Computed values

OH-terminated amorphous SiO2 (4.1 OH/nm²), reaction O-H* + Hf(NEtMe)4 → O-Hf(NEtMe)3* + HNEtMe (first ligand exchange), surface supercell of 1.45 nm²; RPBE//r2SCAN+rVV10 (remark: not checked against measurements; one patch of a glass that a learned potential made); adsorption energy of the reactant before it reacts (negative values mean binding): 0.49 eV; reaction energy from separated reactants to separated products: -1.16 eV; reaction energy to the adsorbed product state, referenced to the separated reactants, before desorption: -0.08 eV; energy cost of desorbing the gaseous product from the surface: -1.08 eV
Si(100)-(2×1), with one H on each dimer atom, etch step (*Si)2(*SiH)SiCl + HCl(g) → (*Si)(*SiH)SiCl2 + *SiH (HCl breaking the Si-Si back bond), 1.18 nm² cell; rev-vdW-DF2//r2SCAN+rVV10 (remark: not checked against measurements); ΔE_ads before reaction (negative if bound): -0.19 eV
otherwise H-passivated Si(001)-2×1 surface, reaction SnCl4(g) → SnCl3* + Cl* (dissociative adsorption; SnCl3 goes to the Ge atom and Cl to the Si atom) at neighbouring atoms of two dimers in one row (bare Si and bare Ge), surface supercell of 2.36 nm²; r2SCAN+rVV10 (remark: not checked against measurements); adsorption energy of the reactant before it reacts (negative values mean binding): -0.38 eV; product energy referenced to the separated reactants: -3.27 eV
otherwise hydrogen-terminated 4H-SiC(000-1) surface with steps one bilayer high, reaction H(g) + CH3* → CH2* + H2(g) (abstraction by a radical) at a surface Si atom at a step's edge, with an H-terminated Si neighbour, 2.62 nm² supercell; r2SCAN+rVV10 (remark: not checked against measurements); adsorption energy of the reactant before it reacts (negative values mean binding): -0.08 eV; reaction energy from separated reactants to separated products: -0.31 eV; reaction energy to the adsorbed product state, referenced to the separated reactants, before desorption: -0.35 eV; energy cost of desorbing the gaseous product from the surface: 0.04 eV